Within r2SCAN with spin–orbit coupling, CuMnY₂C in P4/mmm, No. 123 is found to have a Cu orbital magnetic moment (spin quantization axis along c) of -0.008 Bohr magnetons and a Cu orbital moment for magnetization along the a axis of -0.004 Bohr magnetons.